According to r2SCAN, the Hf-Rh-In compound Hf2Rh2In (P4/mbm, No. 127) has a bulk modulus of 160 GPa.
At the r2SCAN level, CrRuRhSb (chromium ruthenium rhodium antimonide) (F-43m, No. 216) shows a bulk modulus of 203 GPa.
At the r²SCAN+rVV10 level, LiNaB2O4 (I-4, No. 82) shows a bulk modulus of 163 GPa.
According to r2SCAN, the Ru-Ir-Zn compound RuIrZn2 (P4/mmm, No. 123) has a bulk modulus of 193 GPa.
According to r²SCAN+rVV10, BaCu2As4 (barium copper arsenide) (Fddd, No. 70) has a bulk modulus of 69 GPa.
At the r2SCAN level, the Ru-Ir-Cu-Zn compound RuIrCu2Zn4 (P4/mmm, No. 123) shows a bulk modulus of 175 GPa.
At the r2SCAN level, Ti3VCo2B4 (titanium vanadium cobalt boride) (Cmmm, No. 65) shows a bulk modulus of 221 GPa.
At the r2SCAN level, Tc3Al (Fm-3m) shows a bulk modulus of 269 GPa.
At the r2SCAN level, the Nb-Rh compound NbRh (P4/mmm, No. 123) shows a bulk modulus of 237 GPa.
At the r²SCAN+rVV10 level, KCrTe2 (potassium chromium telluride) (P-3m1, No. 164) shows a bulk modulus of 38 GPa.
At the r2SCAN level, the Gd-Au-Bi compound GdAuBi (F-43m, No. 216) shows a bulk modulus of 70 GPa.
According to r2SCAN, the Ir-Pt-Cu compound Ir3Pt2Cu3 (P-6m2, No. 187) has a bulk modulus of 260 GPa.
At the r²SCAN+rVV10 level, Ag2Tl2TeS (Pmc2_1, No. 26) shows a bulk modulus of 40 GPa.
According to r²SCAN+rVV10, RbK2AuSi4 (Pmmn) has a bulk modulus of 26 GPa.
According to PBE, Cr3O2(BO3)2 (P-1) has a bulk modulus of 172 GPa.
According to r²SCAN+rVV10, graphite monofluoride (CF) has a bulk modulus of 89 GPa.
According to r2SCAN, HfRhSi (Pnma) has a bulk modulus of 204 GPa.
At the r2SCAN level, the Ti-Co-Ni compound TiCo2Ni (P4/mmm, No. 123) shows a bulk modulus of 192 GPa.
At the r²SCAN+rVV10 level, Tl4Ba3Se5 (R-3m) shows a bulk modulus of 26 GPa.
At the r2SCAN level, Rh3PS4 (Cc, No. 9) shows a bulk modulus of 154 GPa.
At the PBE level, GdCr2B6 (gadolinium chromium boride) (Immm, No. 71) shows a bulk modulus of 232 GPa.
According to r2SCAN, BaRu2Ge2 (barium ruthenium germanide) (I4/mmm, No. 139) has a bulk modulus of 65 GPa.
At the r2SCAN level, KRhP (potassium rhodium phosphide) (P4/nmm, No. 129) shows a bulk modulus of 24 GPa.
According to r2SCAN, OsIrB2 (osmium iridium boride) (P-6m2, No. 187) has a bulk modulus of 349 GPa.